DFT results

an N vacancy with added H near the interface of pseudomorphic Al0.25Ga0.75N on GaN(0001), 1.6 Å into the Al0.25Ga0.75N from interface 2, the N face, (000-1), of GaN against Al0.25Ga0.75N by DFT (r2SCAN) (remark: one site in one model; not checked against measurements) -> H binding energy at fixed charge state q = +1 (free-atom reference, positive = bound) 1.52 eV, H binding energy at fixed charge state q = 0 (free-atom reference, positive = bound) 2.51 eV, binding energy relative to an isolated H atom with the Fermi level at the conduction band minimum of GaN (positive = bound) 2.41 eV
V_O + H near the interface of a-SiO2 on a-InGaZnO4, at a depth of 3.1 Å in amorphous InGaZnO4 from interface 2 by hybrid DFT (HSE06) (remark: one site in one model; not checked against measurements) -> H binding energy at fixed charge state q = +1 (free-atom reference, positive = bound) 3.08 eV, detachment energy of hydrogen as a free atom when the Fermi level lies at the conduction band edge of amorphous InGaZnO4 2.72 eV
H added to a Ga vacancy near the interface of amorphous HfO2 on amorphous InGaZnO4, at a depth of 1.0 Å in amorphous InGaZnO4 from interface 1 by hybrid DFT (HSE06) (remark: one site in one model; includes a wider rearrangement of the stack; an unsure charge correction; not checked against measurements) -> H binding energy at fixed charge state q = +3 (free-atom reference, positive = bound) 4.87 eV, H binding energy at fixed charge state q = +2 (free-atom reference, positive = bound) 4.51 eV
an O vacancy with added H near the interface of SiO2 on Si0.75Ge0.25(001) strained to Si, 0.4 Å into the amorphous SiO2 from interface 1 by DFT (r2SCAN) (remark: one site in one model; not checked against measurements) -> H binding energy at fixed charge state q = +1 (free-atom reference, positive = bound) 4.58 eV, binding energy relative to an isolated H atom (positive if bound) with the Fermi level at the valence band maximum of Si0.75Ge0.25 1.68 eV
F on N's site with added H near the interface of SiO2 on the polar faces of GaN, 3.2 Å into the GaN from interface 1, the Ga face, (0001), of GaN against SiO2 by hybrid DFT (HSE06) (remark: one site in one model; an unsure charge correction; its depth differs with its charge; not checked against measurements) -> binding energy relative to an isolated H atom (positive if bound) with the Fermi level at the valence band maximum of GaN 3.13 eV
substitutional B on the Si sublattice with added H, close to the interface of SiO2 on Si(001) (model 2), at a depth of 0.6 Å in amorphous SiO2 from interface 1 by HISS (remark: one site in one model; not checked against measurements) -> H binding energy at fixed charge state q = +1 (free-atom reference, positive = bound) 1.34 eV, H binding energy at fixed charge state q = 0 (free-atom reference, positive = bound) 3.13 eV, binding energy relative to an isolated H atom with the Fermi level at the Si valence band maximum (positive = bound) 2.76 eV, dissociation energy to release a free H atom with the Fermi level at midgap of Si (positive if bound) 3.13 eV, energy gained on binding a free hydrogen atom when the Fermi level lies at the conduction band minimum of silicon 2.97 eV
Si vacancy with added H near the interface of nitrided SiO2 on 4H-SiC(11-20), interface 1, depth 2.2 Å on the 4H-SiC side by DFT (r2SCAN) (remark: one site in one model; the defect moves or rebonds away from this site; the passivant doesn't stay bonded at the defect; its rebonding leaves an atom further out short of a bond; its depth differs with its charge; not checked against measurements) -> Eb(H) (free-atom reference, EF = EV of 4H-SiC, positive if bound) 2.77 eV
substitutional C on an O site with added H near the amorphous HfO2/amorphous InGaZn4O7 interface, at a depth of 3.7 Å in amorphous InGaZn4O7 from interface 1 by HISS (remark: one site in one model; includes a wider rearrangement of the stack; an unsure charge correction; the passivant doesn't stay bonded at the defect; not checked against measurements) -> E_bind of H (isolated-atom reference, positive = stable against loss of the atom), EF at mid-gap of amorphous InGaZn4O7 4.73 eV, detachment energy of hydrogen as a free atom when the Fermi level lies at the conduction band edge of amorphous InGaZn4O7 3.03 eV
an N dangling bond (backed by two Si) with added H near the interface of Si3N4 on the polar faces of GaN, 4.6 Å into the amorphous Si3N4 from interface 2, the N face, (000-1), of GaN against Si3N4 by HISS (remark: one site in one model; a lower structure may be missing; a form with H as a separate proton is probably lower; not checked against measurements) -> H binding energy at fixed charge state q = 0 (free-atom reference, positive = bound) 4.80 eV
substitutional N on an O site with added H near the amorphous Al2O3/amorphous InGaZn4O7 interface, at a depth of 2.2 Å in amorphous InGaZn4O7 from interface 1 by DFT (r2SCAN) (remark: one site in one model; includes a wider rearrangement of the stack; the passivant doesn't stay bonded at the defect; an unsure charge correction; not checked against measurements) -> H binding energy at fixed charge state q = +4 (free-atom reference, positive = bound) 3.48 eV
C on O's site with added H near the interface of amorphous Al2O3 on β-Ga2O3(-201), β-Ga2O3, d = 0.8 Å from interface 1 by HISS (remark: one site in one model; includes a wider rearrangement of the stack; the passivant doesn't stay bonded at the defect; not checked against measurements) -> H binding energy at fixed charge state q = +4 (free-atom reference, positive = bound) 1.49 eV, H binding energy at fixed charge state q = +3 (free-atom reference, positive = bound) 3.54 eV, H binding energy at fixed charge state q = +2 (free-atom reference, positive = bound) 2.58 eV
vacant N site with H introduced at the defect near the boundary between Si3N4 and (001)-oriented Si, at a depth of 0.3 Å in amorphous Si3N4 from interface 1 by hybrid DFT (HSE06) (remark: one site in one model; the carrier is trapped on other atoms nearby; the defect moves or rebonds away from this site; includes a wider rearrangement of the stack; its depth differs with its charge; not checked against measurements) -> H binding energy at fixed charge state q = 0 (free-atom reference, positive = bound) 4.60 eV
H-decorated V_N near the interface between Si3N4 and the polar Al0.25Ga0.75N surfaces, 1.2 Å into amorphous Si3N4 from interface 1 (metal-polar Al0.25Ga0.75N(0001)/Si3N4) by HISS (remark: one site in one model; not checked against measurements) -> H binding energy at fixed charge state q = +1 (free-atom reference, positive = bound) 2.21 eV, H binding energy at fixed charge state q = 0 (free-atom reference, positive = bound) 3.07 eV, binding energy relative to an isolated H atom with the Fermi level at the conduction band minimum of Al0.25Ga0.75N (positive = bound) 2.10 eV
B on Si's site with added H near the interface of HfO2 on Si(001), 0.0 Å into the amorphous HfO2 from interface 1, the upper (001) face of Si against HfO2 by hybrid DFT (HSE06) (remark: one site in one model; includes a wider rearrangement of the stack; the passivant doesn't stay bonded at the defect; not checked against measurements) -> binding energy relative to an isolated H atom with the Fermi level at the Si valence band maximum (positive = bound) 3.43 eV, dissociation energy to release a free H atom with the Fermi level at midgap of Si (positive if bound) 2.87 eV
regular Si-Si bond with added H near the interface of SiO2 on Si0.5Ge0.5(001) strained to Si, 1.6 Å deep in Si0.5Ge0.5, measured from interface 1 by hybrid DFT (HSE06) (remark: one site in one model; not checked against measurements) -> H binding energy at fixed charge state q = +1 (free-atom reference, positive = bound) 2.73 eV, binding energy relative to an isolated H atom (positive if bound) with the Fermi level at the valence band maximum of Si0.5Ge0.5 1.34 eV
V_O+H near the interface of the Al-doped HfO2/SiO2 stack on Si(001), 0.5 Å into the amorphous SiO2 from interface 2, the first interface of SiO2 with HfO2 by HISS (remark: one site in one model; includes a wider rearrangement of the stack; not checked against measurements) -> H binding energy at fixed charge state q = +1 (free-atom reference, positive = bound) 4.25 eV, binding energy relative to an isolated H atom with the Fermi level at the Si valence band maximum (positive = bound) 3.02 eV, dissociation energy to release a free H atom with the Fermi level at midgap of Si (positive if bound) 2.31 eV
W on Ga's site with added H near the interface of amorphous Al2O3 on amorphous InGaZnO4, 2.6 Å into the amorphous InGaZnO4 from interface 2 by hybrid DFT (HSE06) (remark: one site in one model; includes a wider rearrangement of the stack; an unsure charge correction; its depth differs with its charge; not checked against measurements) -> energy released on binding a free H atom, with the Fermi level at the valence-band maximum of amorphous InGaZnO4 5.80 eV, E_bind of H (isolated-atom reference, positive = stable against loss of the atom), EF at mid-gap of amorphous InGaZnO4 4.49 eV, detachment energy of hydrogen as a free atom when the Fermi level lies at the conduction band edge of amorphous InGaZnO4 3.17 eV
an In vacancy with added H near the interface of amorphous HfO2 on amorphous In2O3, 0.8 Å into the amorphous In2O3 from interface 1 by hybrid DFT (HSE06) (remark: one site in one model; includes a wider rearrangement of the stack; not checked against measurements) -> H binding energy at fixed charge state q = +2 (free-atom reference, positive = bound) 4.66 eV, energy released on binding a free H atom, with the Fermi level at the valence-band maximum of amorphous In2O3 5.49 eV, E_bind of H (isolated-atom reference, positive = stable against loss of the atom), EF at mid-gap of amorphous In2O3 4.66 eV
C on O's site with added H near the interface of amorphous Al2O3 on bixbyite In2O3(001), 2.5 Å into the bixbyite In2O3 from interface 1 by hybrid DFT (HSE06) (remark: one site in one model; the defect moves or rebonds away from this site; an unsure charge correction; the passivant doesn't stay bonded at the defect; includes a wider rearrangement of the stack; its depth differs with its charge; not checked against measurements) -> E_bind referenced to a free H atom (Fermi energy at the VBM of bixbyite-phase In2O3, positive if favorable) 6.04 eV, energy cost of removing the bound H as a free atom with EF at mid-gap of bixbyite-phase In2O3 4.74 eV
V_O + H near the interface of a-Al2O3 on a-SiO2, at a depth of 2.1 Å in amorphous Al2O3 from interface 1 by hybrid DFT (HSE06) (remark: one site in one model; an unsure charge correction; a lower structure may be missing; the passivant doesn't stay bonded at the defect; its depth differs with its charge; not checked against measurements) -> H binding energy at fixed charge state q = +2 (free-atom reference, positive = bound) 0.36 eV, energy released on binding a free H atom, with the Fermi level at the valence-band maximum of amorphous Al2O3 3.97 eV